{"formula": "GeIF3", "sg": "Cmc21, No. 36", "case": "at 3 GPa", "xc": "TASK", "electron effective mass [m_0]": 0.80}
{"formula": "sulfur", "sg": "P3221, No. 154", "case": "+3% (11-20) biaxial strain", "xc": "r2SCAN+D3(BJ)", "remark": "doubtful", "electron effective mass [m_0]": 0.57}
{"formula": "Ge2H12B2N2", "sg": "P21/c", "xc": "HSE06", "electron effective mass [m_0]": 0.70}
{"formula": "InAlO3", "sg": "R3c, No. 161", "case": "-1.5% biaxial strain parallel to (0001), zero out-of-plane strain", "xc": "rev-vdW-DF2", "electron effective mass [m_0]": 0.31}
{"formula": "NaS", "sg": "Cmce", "xc": "WC", "electron effective mass [m_0]": 0.57}
{"formula": "Cs2TlPO4", "sg": "Imm2, No. 44", "xc": "r2SCAN", "remark": "doubtful", "electron effective mass [m_0]": 0.91}
{"formula": "C2H6Hg", "sg": "P21/c, No. 14", "xc": "rVV10", "electron effective mass [m_0]": 0.88}
{"formula": "SnCl2F", "sg": "I4/mmm, No. 139", "case": "at 2 GPa", "xc": "GLLB-SC", "electron effective mass [m_0]": 0.31}
{"formula": "CdPb4S5", "sg": "I4/mmm", "case": "+2% uniaxial strain along [100], other dimensions held", "xc": "r2SCAN", "electron effective mass [m_0]": 0.26}
{"formula": "HfWO5", "sg": "C2/m, No. 12", "xc": "r2SCAN", "remark": "doubtful", "electron effective mass [m_0]": 1.29}
{"formula": "Sr3HfZrO7", "sg": "I4mm, No. 107", "xc": "r2SCAN", "electron effective mass [m_0]": 0.55}
{"formula": "Fr2AsOF5", "sg": "I4mm, No. 107", "case": "at 4.5 GPa", "xc": "r2SCAN+D3(BJ)", "electron effective mass [m_0]": 0.69}